We ran DFT-r2SCAN on an O atom (bonded to 1 In and 2 Ga; 3.02 Å from the defect) at an O vacancy holding two H (charge +2; as one H on metal and a hydroxyl; the missing O was bonded to 2 In and 2 Ga; nearest metals Ga at 1.9 Å, Ga at 2.4 Å, In at 2.5 Å, In at 3.0 Å and In at 3.4 Å) in amorphous In-Ga-Zn-O (In:Ga:Zn = 2:3:1) (remark: not checked against measurements; a learned potential made the glass; without the cell's charged background, about 0.2 eV higher per unit of positive charge; with the core hole its sign may differ) and found that its O 1s XPS binding energy shift (initial-state approximation) referenced to the mean of all O sites in the defect-free film is 0.49 eV and its initial-state O 1s core-level binding energy shift relative to the same atom in the defect-free structure is 0.45 eV.
We ran DFT-r2SCAN on an O atom (bonded to 2 In and 1 Ga; 3.16 Å from the defect) at an O vacancy (charge 0; the missing O was bonded to 1 In and 2 Ga; nearest metals Ga at 1.7 Å, Ga at 2.0 Å, In at 2.4 Å, In at 2.9 Å and Ga at 3.7 Å) in amorphous In-Ga oxide (In:Ga = 2:1) (remark: not checked against measurements; a learned potential made the glass; it may ionize in a larger cell; with the core hole its sign may differ) and found that its O 1s XPS binding energy shift (initial-state approximation) referenced to the mean of all O sites in the defect-free film is -0.03 eV and its initial-state O 1s core-level binding energy shift relative to the same atom in the defect-free structure is -0.04 eV.
We ran DFT-r2SCAN on an O atom (bonded to 3 In; 3.27 Å from the defect) at interstitial H (charge -1; as a hydroxyl; nearest metals Zn at 2.4 Å, In at 2.5 Å, Zn at 2.6 Å, In at 2.8 Å and In at 3.1 Å) in amorphous In-Zn oxide (In:Zn = 2:1) (remark: not checked against measurements; a learned potential made the glass; metals trap two of the electrons, and in HSE06 such forms are almost never as stable as charge +1; includes a lasting rearrangement of the glass; without the cell's charged background, about 0.2 eV higher per unit of positive charge; with the core hole its sign may differ) and found that its O 1s XPS binding energy shift (initial-state approximation) referenced to the mean of all O sites in the defect-free film is 0.12 eV and its initial-state O 1s core-level binding energy shift relative to the same atom in the defect-free structure is -0.31 eV.
We ran DFT-r2SCAN on an O atom (bonded to 2 In and 1 Zn; to 2 In and 2 Zn without the defect; 2.91 Å from the defect) at an O vacancy holding one H (charge -1; as H on metal; the missing O was bonded to 1 In, 1 Ga and 2 Zn; nearest metals In at 1.6 Å, Ga at 1.6 Å, Zn at 2.5 Å, Ga at 2.9 Å and Zn at 2.9 Å) in amorphous In-Ga-Zn-O (In:Ga:Zn = 1:1:2) (remark: not checked against measurements; a learned potential made the glass; metals trap two of the electrons, and in HSE06 such forms are almost never as stable as charge +1; without the cell's charged background, about 0.2 eV higher per unit of positive charge; with the core hole its sign may differ) and found that its O 1s XPS binding energy shift (initial-state approximation) referenced to the mean of all O sites in the defect-free film is -0.37 eV and its initial-state O 1s core-level binding energy shift relative to the same atom in the defect-free structure is -0.43 eV.